r2SCAN+rVV10 run on a shorted capacitor of polar (Pca21) Hf0.5Zr0.5O2 (001) between O-ended RuO2(100) electrodes, 8 cation planes thick, ordered alloy, rutile RuO2 strained to fit the film, abrupt single-domain model, polarization counted from cubic fluorite, with 1/2 H added for each outermost cation at its top interface (remark: not checked against measurements; an electrode reconstructed) finished: voltage on the top electrode that makes both polarities equally stable (to first order) = -0.47 V